Calculated properties

PBEsol run on RbSrMg4 in F-43m finished: lowest optical phonon at the zone centre (negative if imaginary) = 90.90 cm⁻¹, electron-phonon coupling constant λ = 0.421, electrons' mean free path at 300 K = 6.394 nm
PET-OMat-S (machine-learned potential) run on Sc₃Zr₂TiCo₆ in #65, -1.2% biaxial strain in the (001) plane finished: lowest optical phonon at the zone centre (negative if imaginary) = 105.2 cm⁻¹
PBEsol run on Pb₃Sn₃S₄Se₂ in #156 finished: lowest optical phonon at the zone centre (negative if imaginary) = 30.51 cm⁻¹
r²SCAN run on CaHe₂TiF₆ in #225, on the lattice of CaHe2ZrF6 finished: lowest optical phonon at the zone centre (negative if imaginary) = 93.00 cm⁻¹, mean electronic relative permittivity = 2.015, long-wavelength refractive index (mean over directions) = 1.419, birefringence (extraordinary less ordinary index) = 0.000